Within DFT-HSE06, Rh on the Co site (next to 6 Co, 5 Ni and 1 Pd) in Co3PdNi4 (space group Pm) (on 1 of 12 sublattice sites) (remark: doubtful: the cells may be in different spin or electronic states, so their differences needn't come from the stated change) is found to have a mean density of states in a window of roughly ±0.4 eV centred on E_F of 0.288 states/eV per atom, a spin polarisation near the Fermi level of -26.98 %, a cell spin magnetic moment of 36.16 μ_B and a maximum site-projected spin moment of 2.204 μ_B.